With B2GP-PLYP-D3(BJ)//ωB97X-D3(BJ), we obtain for the process H2S2(g) + e⁻ → HSS(g) + H⁺(g) + 2e⁻ (parent molecule: disulfane) (remark: not checked against measurements) a thermochemical onset at 0 K of 16.56 eV. With ωB97M-V//ωB97X-D3(BJ), we obtain for the gas-phase DI channel e⁻ + InCl3(OH2) → 2e⁻ + InCl2(OH2)⁺ + Cl (remark: not checked against measurements) a thermochemical onset at 0 K of 11.10 eV. Calculations on the transition state in the aqueous cleavage of the Si-O bond of Si(OH)2F-OSiH3 (a cluster model of SiO2) by HCl (3 further explicit waters, etchant at 1 mol/L, its parts already together, direct path with no adduct; at this point: Si-Cl forms, Si-O breaks and 2 H transfers) with B3LYP-D4/C-PCM yield a Si(central)–O(leaving) bond length of 2.321 Å, an imag. freq. (abs. value) of 154 1/cm, a bond-forming Si–Cl distance of 2.112 Å and an attack angle relative to the bond to the leaving group of 178 degrees. With HISS, we obtain for a Si vacancy near the interface of SiO2 on Si(110) (4.7 Å into the Si from interface 1, at a site bonded to 4 Si) (remark: one site in one model; shallow levels aren't counted; a nearby site is lower; a lower state of another sort isn't counted) an equilibrium charge state at EF = E_VBM of Si of 1 e and a thermodynamically stable charge state for EF at the Si CBM of -2 e. With PBEsol, we obtain for the band of the wag of CH2 bonded to two C (one mode per cell) at the reacting site after the step O-H* + Si(nPr)(OMe)3 → O-Si(nPr)(OMe)2* + MeOH on SiO2(101) (α-cristobalite, 4.9 single silanols/nm²) (computational cell 1.6 nm² in area) (remark: not checked against measurements; the product may have lower forms; rough, from few k-points) an IR band intensity per simulation cell (sum over both field directions parallel to the surface) of 3.5 km/mol. Calculations on an O atom (bonded to 2 In and 2 Zn at 1.93 to 2.26 Å) in a-In–Ga–Zn–O with cation ratio In:Ga:Zn = 5:1:3 (defect-free quenched configuration #4) with r2SCAN with semicore states (remark: such values missed their lab check; a learned potential made the glass) yield a NQCC C_Q for ¹⁷O of -1.91 MHz. With detailed balance with unit sticking on r2SCAN+rVV10//rev-vdW-DF2, we obtain for the MoCl3 adsorbate on a Mo/Si-terminated (110) slab of tetragonal MoSi2 (remark: the same calculation in rev-vdW-DF2 missed its lab check on binding energies) a log10 of the rate constant for desorption in s⁻¹ at 200 °C of -32.2, a log10 of the rate constant for desorption in s⁻¹ at 300 °C of -23.5 and a log10 of the rate constant for desorption in s⁻¹ at 400 °C of -17.4. Calculations on a W atom (bonded to O and 4 Cl) of gaseous tetrachlorooxotungsten (WOCl4) (free gas-phase molecule) with r2SCAN ΔSCF on r2SCAN+rVV10 geometries (remark: its lab check passed, but lacked some of these elements; functionals disagree widely; less sure for a transition metal in a compound) yield a W 4f7/2 BE shift from W with 6 bonded F neighbors in WF6 vapor of -2.98 eV, an initial-state W 4f7/2 chemical shift referenced to W bonded to 6 F atoms in the free WF6 molecule of -1.98 eV and a W 4f7/2 final-state shift (screening part only) vs. W bonded to 6 F in WF6(g) of -1.00 eV.